Computed values

r2SCAN+rVV10 gives the etch step *In + *PH2 + HCl(g) → *In-Cl + PH3(g) (HCl turning PH2 into PH3; once the site has reacted with 2 HCl) on bare InP(110) (1.47 nm² cell) (remark: the reference surface relaxed to a lower form) a length of the new In-Cl bond in the product of 2.36 Å.